Formula  Theory  Remark  Result
lone nickel (Ni) atom on free-standing pristine monolayer 1H-WSe<sub>2</sub>, lattice stretched 6% in both in-plane directions  RPBE on r2SCAN+rVV10 geometries  the same calculation in r2SCAN+rVV10 missed its lab check  E<sub>sheet</sub> + E<sub>free</sub> atom − E<sub>sheet</sub>+atom at the most stable site 2.90 eV; energy of the transition state for crossing the sheet, with the free atom as zero -2.12 eV
Al on free-standing pristine 1L h-BN under +6% biaxial strain (tensile)  rev-vdW-DF2 on r2SCAN+rVV10 geometries  the same calculation in r2SCAN+rVV10 missed its lab check  E<sub>sheet</sub> + E<sub>free</sub> atom − E<sub>sheet</sub>+atom at the most stable site 0.49 eV; energy of the transition state for crossing the sheet, with the free atom as zero 2.36 eV
single Cr atom on freestanding 1H-MoSe<sub>2</sub> monolayer with an Se divacancy formed by removing the top and bottom Se atoms of one column  rev-vdW-DF2 on r2SCAN+rVV10 geometries  the same calculation in r2SCAN+rVV10 missed its lab check  E<sub>sheet</sub> + E<sub>free</sub> atom − E<sub>sheet</sub>+atom at the most stable site 2.53 eV; energy of the transition state for crossing the sheet, with the free atom as zero -1.03 eV; lowest-energy-site energy with respect to an adatom on the pristine monolayer -1.39 eV; energy at the top of the pass-through path measured from the adatom state on the pristine monolayer 0.11 eV
isolated Sn atom on free-standing monolayer 1H-MoS<sub>2</sub> with one ring bounded by three vacant S columns  RPBE on r2SCAN+rVV10 geometries  the same calculation in r2SCAN+rVV10 missed its lab check  E<sub>sheet</sub> + E<sub>free</sub> atom − E<sub>sheet</sub>+atom at the most stable site 3.96 eV; energy of the transition state for crossing the sheet, with the free atom as zero -1.19 eV; lowest-energy-site energy with respect to an adatom on the pristine monolayer -3.33 eV; energy at the top of the pass-through path measured from the adatom state on the pristine monolayer -0.55 eV